[binary-encounter-Bethe (BEB) theory on Hartree-Fock orbitals with an ωB97M-V threshold] gaseous PHEt, name: ethylhydridophosphorus (remark: this method missed its lab check): σ_max (total electron-impact ionization) = 9.64 Å²
[r²SCAN-D4/SMD//B3LYP-D4] the aqueous cleavage of the Zr-O bond of Zr(OH)3-OZr(OH)3 (a cluster model of ZrO2) by acid hydrolysis with H3O⁺, 4 further explicit waters, etchant at 1 mol/L, hydrolysis (remark: this method missed its lab check; the metal has fewer neighbors than in many solids, so may react far more easily than its film; the metal may hold too few waters; ωB97M-V's barriers on metals are below measured ones; forms with a further bridge, which can be much lower, were left out): Gibbs energy of activation at 25 °C taken as the largest increase from the reactants or any preceding minimum = 47.9 kJ mol⁻¹, per-bond log10 TST rate (rate in s⁻¹) for 1 M etchant at T = 25 °C = 4.4
[HSE06] monoclinic HfO₂, Lu-Ti pair (Lu_Hf–Ti_Hf), charge +1, spin 1, about C1 symmetry, nucleus: O with 1 Ti at 2.08 Å and 2 Hf at 2.23 to 2.27 Å, with the most spin: ¹⁷O HFC principal value Aii (lowest in magnitude) = 36.5 MHz, intermediate-magnitude principal value of the ¹⁷O hyperfine tensor = 37.4 MHz, oxygen-17 hyperfine interaction tensor eigenvalue farthest from zero = -147 MHz, core-polarisation term of the isotropic ¹⁷O HFCC = 52.7 MHz
[ωB97X-D3(BJ)] protolysis transition state (SnCl₄ + CH₃C(O)OH → Sn(CH₃C(O)O)Cl₃ + HCl, gas phase), singlet path: breaking Sn–Cl bond length = 3.02 Å, MBO of the breaking Sn–Cl bond = 0.27, breaking H–O bond length = 1.68 Å, MBO of the breaking H–O bond = 0.10, length of the forming Sn–O bond = 1.99 Å, Mayer bond order of the forming Sn-O bond = 0.77
[rev-vdW-DF2] reaction Ti(N(CH3)2)3Cp(g) + 4 SiH2I2(g) → TiSi2(s) + CpH(g) + 2 SiI4(g) + 3 CH3NCH2(g) + 5 H2(g) (remark: this method missed its lab check, putting depositions too far uphill): reaction energy (electronic) = 3.89 eV, Gibbs free energy of reaction at 200 °C and 1 bar partial pressure of each gas = -0.23 eV, Gibbs free energy of reaction at 300 °C and 1 bar partial pressure of each gas = -0.96 eV, Gibbs free energy of reaction at 400 °C and 1 bar partial pressure of each gas = -1.70 eV
[r²SCAN+rVV10//rev-vdW-DF2] MoCl₅(g) + 9/2 SiH₄(g) -> MoSi₂(s) + 5/2 SiCl₂(g) + 9 H₂(g) (remark: this method missed its lab check, putting depositions too far uphill): reaction energy (electronic) = -0.85 eV, Gibbs free energy of reaction at 200 °C and 1 bar partial pressure of each gas = -4.54 eV, Gibbs free energy of reaction at 300 °C and 1 bar partial pressure of each gas = -5.23 eV, Gibbs free energy of reaction at 400 °C and 1 bar partial pressure of each gas = -5.94 eV
[r²SCAN-D4/SMD//B3LYP-D4] hydrolytic cleavage of the silicon–germanium bond of the SiGe model compound SiH(GeH₃)(OH)-GeH₃ facilitated by aqueous NH₃, 3 further explicit waters, etchant at 1 mol/L, associative path (remark: this method missed its lab check; in ωB97M-V/SMD it lies below a neighboring minimum, so is no barrier from that side): ΔG‡(TS2) with respect to the separated reactants for Si–Ge bond scission at 25 °C = 36.2 kJ mol⁻¹
[ωB97X-D3(BJ)] gaseous Ti(tBu)(OMe)3⁺, doublet, cation of: (tert-butyl)trimethoxotitanium: centre-to-ligand Ti–C distance = 2.318 Å, centre-to-ligand Ti–O distance = 1.745 Å, smallest C–Ti–O valence angle = 105 °, ∠(C–Ti–O)_max = 106 °, θ_O-Ti-O = 113 °
[r2SCAN] Ga-site-doped GaSb (F-43m) with 2.7×10²⁰ Cd atoms per cm³ (1.56% of that sublattice), periodic array of neutral dopants, at the undoped r2SCAN+rVV10 lattice: mean linear strain ε_lin if the fixed-cell constraint were released = 0.077 %, linear lattice strain per unit dopant concentration = 2.82 Å^3
[r²SCAN ΔSCF] TaN(001)/a-Al₂O₃/TaN(001) stack with 4.8 extra O atoms per nm², N atom (bonded to 5 Ta at 2.07 to 2.34 Å; 2.3 Å from the defect's centre; 4.0 Å into the electrode from the electrode's other outer plane) at interstitial O (3.3 Å into the electrode from the electrode's outer plane) in a stack (remark: atoms' shifts narrowly missed their lab check; one small model of the interface; the stack has a lower, rebuilt form; includes a wider rearrangement of the stack): N 1s core-level shift relative to the same atom in the defect-free structure = -1.09 eV
[PBEsol] hexagonal close-packed Ti, diffusion of the Mn_Ti-V_Ti complex, path: the lowest for long-range travel within one plane (remark: a rival form or path lies close; this method missed its lab check): lowest principal component of the activation elastic dipole tensor, transition state minus the orientation average of the ground state (positive if the crystal expands) = -3.1 eV, ΔP2 (ΔP1 ≤ ΔP2 ≤ ΔP3), principal values of the saddle-point elastic dipole minus the orientation-averaged ground-state dipole, positive = expansive = -2.5 eV, max. principal value of the migration dipole tensor, transition state minus orientational average of the ground state (> 0 for expansion) = 2.2 eV
[rev-vdW-DF2] AlN(10-10), clean surface, band of the symmetric Si-C stretch of CH3 bonded to Si (mixed with the antisymmetric Al-N stretch of N bonded to three Al and Si; the lower in wavenumber of 2 such; one mode per cell) at the reacting site after the step SiMe3(NMe2) → SiMe3* + NMe2*, 0.9 nm² cell (remark: not checked against measurements; the product may have lower forms): infrared intensity I⊥ (per cell, field perpendicular to the surface plane) = 7.7 km/mol
[optB88-vdW//rev-vdW-DF2] the reaction SiFN(CH3)2* → SiN(CH3)2* + F* on Ni/Si-terminated NiSi(010) (axes b < a < c) (remark: the same calculation in rev-vdW-DF2 missed its lab check): transition-state energy relative to the adsorbed reactant = 0.92 eV
[r²SCAN molecular dynamics] rearranged form of bare β-Si3N4(0001), one impact of a neutral 35 eV Ar atom, incident along the normal, on a line that passes 1.78 Å from N 0.8 Å below the top and 0.46 Å from Si 1.9 Å below the top, slab at 0 K (remark: not checked against measurements; one trajectory, not a mean): N_broken (slab bonds, final) = 0.00
[PBEsol (partly with r²SCAN force constants) + T-matrix] wurtzite GaN (space group P6₃mc), Ga-site Rh, charge +2 (remark: not checked against measurements; the defect's scattering is probably a little low; a charged defect's resonance can depend on the cell's size; from a small supercell, whose images affect the defect strongly): f_res,min from the phonon scattering phase shifts, sharp or broad resonance = 3.3 THz
[HISS] corundum (Al₂O₃), Fe at an interstitial site, net spin 3 μB at charge +1 and 2 μB at charge 0 (remark: such barriers missed their lab check, and real ones can be far lower): classical barrier to electron trapping by the defect in charge state +1, from configuration-coordinate curves = 0.06 eV, Eb (Marcus), electron capture, q = +1 = 0.05 eV